We ran harmonic transition-state theory on RPBE//rev-vdW-DF2 on Ir(CH2CHCH2)3* dissociation into Ir(CH2CHCH2)2* and CH2CHCH2* on Ir(111) with 3.7 preadsorbed NH per nm² (supercell area of 1.61 nm²) (remark: counts from the reactant's rearranged layer; the top may be too high, as its layer is in a higher form than the reactant's; the search may have missed a lower arrangement of the layer; any barrier to entering the layer is left out; DFT didn't follow the whole path; the saddle is mainly another motion than the bond's breaking; may be too fast, as any rise to the separated fragments isn't counted) and found that its log10 of the probability of reaction per impinging gas molecule at 300 °C, provided the layer does not block it is -20.6.
When an added Mo atom in a-ZrO2 (charge state q = +3, lowest-energy site per supercell, averaged over supercells) is calculated with DFT-r2SCAN (remark: this method missed its lab check; a learned potential made the glass), the separation of the molybdenum atom from its closest neighbor is 2.01 Å.